Au$_{2}$PdLa$_{6}$ in P2$_{1}$/c was studied in r²SCAN, where its average Bader volume of La equals 30.9 Å3, its average Bader volume of Pd equals 30.6 Å3 and its average Bader volume of Au equals 38.0 Å3.
Ti6IrP2 in P-62m was studied in r²SCAN, where its bulk elastic modulus equals 156 GPa.
KAcC$_{2}$N$_{4}$ in I422 was studied in r²SCAN shifted to the HSE06 gap, where its threshold energy for direct absorption of 1 per micrometer equals 4.71 eV, its calculated excess of the optical onset over the energy gap equals 0.19 eV, its threshold energy for direct absorption of 10 per micrometer equals 5.10 eV, its direct absorption coefficient at 589 nm equals 0.00 per μm and its ideal solar cell efficiency for a 0.5 μm thick absorber with direct absorption only equals 0.0 %.
Within r²SCAN+rVV10 shifted to the HSE06 gap, CuI (copper iodide) in P3m1 is found to have a RI (long-wavelength limit) of 2.32, a high-frequency dielectric constant of 5.40, a refractive index n (λ = 589 nm) of 2.43, a long-wavelength birefringence of 0.072, a birefringence at 589 nm of 0.084 and an Abbe number of 16. In experiments on CuI (F-43m), the electronic permittivity is 5.5 (optical dielectric constant). In experiments on CuI (cubic, F-43m), the refractive index is 2.346 (at 589 nm).
Within r²SCAN+rVV10, C7H9CuMo3N5O10 in P21/m is found to have an energy above the convex hull of 190 meV per atom, an atomisation energy per atom of 5.05 eV/atom and a crystallographic density D$_{x}$ of 3.00 g/cm3.
Within r²SCAN shifted to the HSE06 gap, ZnMgK$_{2}$P$_{2}$ in Ibam is found to have a refractive index along the a axis at 589 nm of 2.83, a refractive index n$_{b}$ at 589 nm of 2.69 and a refractive index along the c axis at 589 nm of 2.87.
Within HSE, wurtz-kesterite SnCoLi$_{2}$S$_{4}$ is found to have a calculated smallest direct band-gap energy E$_{g}$,dir of 3.23 eV and a calculated band gap with SOC of 3.02 eV. In experiments on it, the band gap is 2.42 eV (monoclinic).
Within r²SCAN, Ir$_{3}$Rh in Cmmm is found to have an average Bader volume of Rh of 12.8 Å3 and an average Bader volume of Ir of 14.5 Å3.
Within r²SCAN, InBiO$_{2}$ in P6$_{3}$/mmc is found to have an ε$_{2}$ at 0.5 eV excluding the intraband (Drude) term of 0.00, an ε$_{2}$ at 0.75 eV excluding the intraband (Drude) term of 0.01, an ε$_{2}$ at 1 eV excluding the intraband (Drude) term of 0.19, an ε$_{2}$ at 1.25 eV excluding the intraband (Drude) term of 0.42, an ε$_{2}$ at 1.5 eV excluding the intraband (Drude) term of 0.47 and an ε$_{2}$ at 2 eV excluding the intraband (Drude) term of 1.6.
Within r²SCAN+rVV10, La4N2Te3 in Pnma is found to have an energy above the convex hull of 0.0 meV per atom, an atomisation energy per atom of 5.71 eV/atom, a crystallographic density D$_{x}$ of 6.24 g/cm3 and a formation energy E$_{f}$ calculated with spin–orbit coupling (SOC) of -1.923 eV/atom.
Within r²SCAN, VCdBiO$_{5}$ in Pna2$_{1}$ is found to have an electron occupation of the 6s subshell per bismuth atom of 1.7, a Bi 6s-band center vs. VBM (occupied states) of -7.88 eV, an electron occupation of the 6p subshell per bismuth atom of 1.3, a Bi 6p-band center vs. VBM (occupied states) of -3.40 eV, an electron occupation of the 4d subshell per cadmium atom of 9.9 and a Cd 4d-band center vs. VBM (occupied states) of -6.43 eV.
Within r²SCAN+rVV10, In$_{2}$Te$_{3}$ (indium(III) telluride) in P2$_{1}$/c is found to have a Te 5p-band center vs. VBM (occupied states) of -2.36 eV.
Within r²SCAN+rVV10 shifted to the HSE06 gap, LiPF in P$\bar{3}$m1 is found to have a RI (long-wavelength limit) of 2.26, a high-frequency dielectric constant of 5.09, a refractive index n (λ = 589 nm) of 2.40, a long-wavelength birefringence of 0.524, a birefringence at 589 nm of 0.666 and an Abbe number of 10.
Within r²SCAN, Bi$_{2}$Au$_{2}$Pd$_{3}$ in C2/m is found to have a g(E$_{F}$) of 0.31 per eV per atom.
Within r²SCAN, MoTaCe$_{2}$N$_{6}$ in P2$_{1}$/c is found to have a g(E$_{F}$) of 0.40 per eV per atom.
Within HSE, CuBrCl in Cmc2$_{1}$ is found to have a calculated band-gap energy of 2.40 eV.